DFT results

With SevenNet-0 (machine-learned potential), we obtain for ordered ScGa0.5Al0.5O3 [Cm] (uniaxial strain ε = +0.75% along [100]) an average volume per atom of 11.3 Å^3/atom.

Calculations on VAsBr [P3m1] (uniaxial strain ε = +2% along [1-100]) with PBE+D3(BJ) yield a unit-cell edge length a of 3.384 Å, a unit-cell edge length c of 5.990 Å, a crystallographic density D_x of 5.805 g/cm3, a mean nearest-neighbour (NN) spacing of 2.491 Å, a shortest As–neighbor distance in the first coordination shell of 2.457 Å and a longest As–neighbour distance in the first coordination sphere of 2.476 Å.